crystal	case	functional	remark	result
bare W(110)	reaction Mo(NtBu)2(NMe2)2 → Mo(NtBu)2(NMe2)* + NMe2* (Mo(NtBu)2(NMe2)2 = bis(tert-butylimido)bis(dimethylamido)molybdenum) at a full inhibitor layer of (dimethylamino)trimethylsilane (bound by SiMe3(NMe2) → SiC5H14N* + ½ H2; 2.0 per nm²), less one molecule per cell,, 1.48 nm² cell	r2SCAN+rVV10	not checked against measurements; the inhibitors move aside, over an unknown barrier	final-state energy with products adsorbed, relative to reactants at infinite separation -3.63 eV
bond scission of adsorbed SiOH that gives OH* and Si* on molybdenum (110)	-	rev-vdW-DF2	not checked against measurements	energy of reaction with all species adsorbed separately -0.29 eV
α-cristobalite SiO2(101) at a coverage of 4.9 Cl nm⁻²	reaction Cl* + BuSH → SBu* + HCl (BuSH = butanethiol), lateral cell area: 1.63 nm²	r2SCAN+rVV10	not checked against measurements	final-state energy with products adsorbed, relative to reactants at infinite separation -0.09 eV; E(separated products) − E(separated reactants) 0.24 eV; byproduct desorption energy, E_des 0.33 eV
surface reaction CH3CHC(ads) + O(ads) → CH2CHC(ads) + OH(ads) on Co(0001)	-	RPBE//rev-vdW-DF2	not checked against measurements	energy of reaction with all species adsorbed separately 0.58 eV
the reaction MoO2(NH2)Br* → MoO2(HBr)(NH)* on Mo/N-terminated β-Mo2N(001)	-	rev-vdW-DF2	this method puts whole depositions too far uphill	energy of reaction with all species adsorbed separately 2.79 eV
hydroxylated m-ZrO2(-111) with 4.5 bridging OH/nm²	reaction [C2H5O]* + HfCl4 → Cl* + [C2H5O]HfCl3* at a full inhibitor layer of ethanol (bound by EtOH + OH* → C2H5O* + H2O; 4.5 per nm²), lateral cell area: 1.33 nm²	HSE06-D3(BJ)//r2SCAN+rVV10	not checked against measurements; in the adsorbed product the ligand only bridges to the surface; other bonds change too	final-state energy with products adsorbed, relative to reactants at infinite separation -2.88 eV
cleavage of hydrogen from surface-bound CH3CH2CH3, with CH3CH2CH2 and H both staying adsorbed, on C54-TiSi2(111) terminated by silicon	-	RPBE//rev-vdW-DF2	not checked against measurements	energy of reaction with all species adsorbed separately 0.43 eV
on Rh(211), the step BH2OC(CH3)(CHC(CH3)(O))(a) → acac(a) + BH2(a)	acac: acetylacetonate	RPBE//rev-vdW-DF2	not checked against measurements	energy of reaction with all species adsorbed separately -0.41 eV
OH-terminated wz-CoO(0001), 5.7 bridge-bonded OH per nm², a model for cobalt's native oxide	reaction OH* + aniline → NHPh* + H2O, lateral cell area: 1.40 nm²	rev-vdW-DF2//r2SCAN+rVV10	not checked against measurements; this method nearly closes the oxide's gap	final-state energy with products adsorbed, relative to reactants at infinite separation -0.74 eV; E(separated products) − E(separated reactants) 0.00 eV; byproduct desorption energy, E_des 0.74 eV
the reaction MoO(OH)* + H* → MoO* + H2O* on Si-terminated Mo3Si(110)	-	optB88-vdW//rev-vdW-DF2	this method puts whole depositions too far uphill	energy of reaction with all species adsorbed separately 0.74 eV
*CH3C(C)CH → *CH3CC + *CH on the Si-terminated (10-12) facet of TaSi2	-	r2SCAN+rVV10//rev-vdW-DF2	not checked against measurements	energy of reaction with all species adsorbed separately 0.27 eV
OSG (SiCOH) with one methyl group per Si atom (modeled as Si22C22O33H66)	reaction Si-CH3 + HF → Si-F + CH4 of one molecule with one Si-CH3 bond, at a typical Si–C linkage of 1.84 Å, target Si bonded to 3 O and 1 C, leaving C to 3 H and 1 Si, with Si–C–X angles of 110°, 111° and 112°	r2SCAN+rVV10	this method missed its lab check on reaction energies; the glass is a bond-switching model	final-state energy relative to the free reactant molecule and pristine glass (by-product in the gas phase, negative if exoergic) -1.62 eV
bond scission of adsorbed BCl3 that gives BCl2* and Cl* on iridium (111)	-	rev-vdW-DF2	not checked against measurements	energy of reaction with all species adsorbed separately -0.53 eV
otherwise clean Si(001)-2×1 under +3.0% in-plane strain	reaction SiH2Cl* → SiH2* + Cl* (decomposition of an adsorbed fragment; the group's Cl moves to a surface Si atom that is three or more bonds from its site, and its Si atom bonds to a surface Si atom that is two bonds from its site) at the two atoms of one dimer (Si-SiH2Cl and Si-Cl), 2.51 nm² slab cell	RPBE//r2SCAN+rVV10	not checked against measurements; a bare dimer is flat rather than buckled in some state; on this stretched face a flat dimer may be lower	reaction energy to the product, at the best site found -0.52 eV
the reaction RuCl2(CO)3* + SiH3* → RuCl(CO)3* + SiH3Cl* on Ru/Si-terminated CsCl-type RuSi(110)	-	r2SCAN+rVV10//rev-vdW-DF2	this method puts whole depositions too far uphill	energy of reaction with all species adsorbed separately -0.60 eV
Ru(0001) bearing 4.0 terrace F per nm²	etch step *RuO2 + *F → RuO2F(g) (the Ru is an adatom, and takes F from the terrace), lateral cell area of 1.01 nm²	r2SCAN+rVV10	not checked against measurements	ΔE_rxn with the product adsorbed in its lowest-energy form found -0.29 eV
methyl-terminated OSG (SiCOH) with Me/Si ≈ 0.33 (Si30C10O55H30 cell)	reaction Si-O + HF → Si-F + H-O of one molecule with one Si-O bond, scission of a representative 1.62 Å bond, with 4 O around the attacked silicon and 2 Si subtending 132° at the leaving oxygen	r2SCAN+rVV10	this method missed its lab check on reaction energies; the glass is a bond-switching model	ΔEr with respect to the isolated gas molecule and the empty glass host (exothermic if < 0) -0.19 eV
reaction Cu(hfac)* → Cu(CF3C(O)CC(CF3)O)* + H* on Cu(111)	hfac: hexafluoroacetylacetonate	RPBE//rev-vdW-DF2	this method puts whole depositions too far uphill	energy of reaction with all species adsorbed separately 1.60 eV
Nb2O5 glass	reaction Nb-O + H2O → Nb-OH + H-O of one molecule with one Nb-O bond, attack on the Nb of one NbO5 unit, at a 1.86 Å bond selected for a low-lying TS and product, leaving O shared by 2 Nb at an angle of 110°	r2SCAN+rVV10	this method missed its lab check on reaction energies; a learned potential made the glass; other bonds change too; the search is unsure in glasses with a metal; the attacked bond doesn't fully break; counted from a lower form of the glass	ΔEr with respect to the isolated gas molecule and the empty glass host (exothermic if < 0) -1.40 eV
decomposition of adsorbed CH2C to adsorbed CH2 and adsorbed atomic carbon on Al/Ir-terminated IrAl(110)	-	RPBE//rev-vdW-DF2	not checked against measurements	energy of reaction with all species adsorbed separately 1.34 eV
bare (100) face of TiN	reaction MoCp2H2 → MoH2(C5H5)* + C5H5* (MoCp2H2 = bis(cyclopentadienyl)dihydridomolybdenum) at a full inhibitor layer of bis(dimethylamino)dimethylsilane (bound by SiMe2(NMe2)2 → SiC4H12N* + C2H6N*; 1.1 per nm²), less one molecule per cell,, lateral cell area: 1.78 nm²	r2SCAN+rVV10	not checked against measurements	final-state energy with products adsorbed, relative to reactants at infinite separation -2.32 eV
Ta(110) bearing 0.8 terrace Cl per nm²	etch step *TaCl3 + *Cl → TaCl4(g) (the Ta is an adatom, and takes Cl from the terrace), lateral cell area of 1.23 nm²	rev-vdW-DF2//r2SCAN+rVV10	not checked against measurements; the open-shell product is less sure	energy change of reaction through to fully separated products 5.18 eV
(100)-(2×1) Si0.5Ge0.5 with one H on each dimer atom	etch step (*Ge)2(*SiH)GeH + H2O2(g) → (*Ge)2GeH(OH) + *SiH(OH) (H2O2 breaking the Ge-Si dimer bond), lateral cell area of 1.22 nm²	HSE06-D3(BJ)//r2SCAN+rVV10	not checked against measurements; one random arrangement of the alloy	energy of reaction, separated reactants to product -4.58 eV
amorphous Si3N4 with 4.3 NH2 and 4.3 NH per nm²	reaction Ru(C6H6)(chd) → Ru(C6H6)* + chd (Ru(C6H6)(chd) = (benzene)(1,3-cyclohexadiene)ruthenium), 1.16 nm² cell	optB88-vdW//r2SCAN+rVV10	not checked against measurements; its edge-sharing tetrahedra may be unusually reactive; one patch of a glass that a learned potential made; the slab has a lower form	E(separated products) − E(separated reactants) 1.55 eV
reaction Al(CH3)3Cl* + Ti(CH3)Cl2* → Ti(CH3)2Cl2* + Al(CH3)2Cl* on the Al-terminated Al3Ti(110) surface	-	r2SCAN+rVV10//rev-vdW-DF2	this method puts whole depositions too far uphill; may include the slab's own magnetism; an adsorbate has partly split	energy of reaction with all species adsorbed separately -0.51 eV
amorphous Al2O3 with 7.2 OH/nm²	reaction GeH4 → GeH3* + H* (with the H going to the surface's O), lateral cell area: 1.11 nm²	r2SCAN+rVV10	not checked against measurements; one patch of a glass that a learned potential made; the slab has a lower form	E(adsorbed products) − E(separated reactants), with the surface annealed 0.19 eV
CH3N(CH)CHCHNCH3* → CH3NCHCH* + CH3NCH* on Co/Si-terminated CoSi(100)	-	RPBE//rev-vdW-DF2	not checked against measurements	energy of reaction with all species adsorbed separately -0.32 eV
the reaction MeCpH* → (MeCp)* + H* on Sc/Si-terminated ScSi(010) (axes c < a < b)	MeCpH: 1-methylcyclopentadiene	optB88-vdW//rev-vdW-DF2	not checked against measurements	energy of reaction with all species adsorbed separately -1.14 eV
Ta(CH3)2Cl2(a) → Ta(CH3)2Cl(a) + Cl(a) on the Al-terminated (110) face of Al3Ta	-	optB88-vdW//rev-vdW-DF2	this method puts whole depositions too far uphill	energy of reaction with all species adsorbed separately 0.25 eV
otherwise clean Ge(001)-(2×1) surface	reaction GeH2* → Ge* + H2(g) (elimination from an adsorbed fragment; the group's H leaves with one of its own H atoms) bridging the two atoms of one dimer (Ge and Ge), 2.56 nm² slab cell	r2SCAN+rVV10	not checked against measurements; the surface rearranged as it relaxed	net reaction energy to the desorbed, separated products 0.66 eV; reaction energy with products still adsorbed 0.61 eV; E_des (product) 0.05 eV
otherwise clean Si(001)-2×1 in which the first atom's dimer partner is one Ga atom	reaction Cl* + H* → HCl(g) (recombinative desorption) at neighbouring atoms of two dimers in one row (Si-Cl and Si-H), 2.36 nm² slab cell	RPBE//r2SCAN+rVV10	not checked against measurements	net reaction energy to the desorbed, separated products 2.30 eV; reaction energy with products still adsorbed 2.25 eV; E_des (product) 0.05 eV
the reaction Ir(Me-amd)(CO)* → Ir(Me-amd)* + CO* on Si-terminated IrSi(011) (axes b < a < c)	Me-amd: N,N'-dimethylacetamidinate	optB88-vdW//rev-vdW-DF2	this method puts whole depositions too far uphill	energy of reaction with all species adsorbed separately 0.58 eV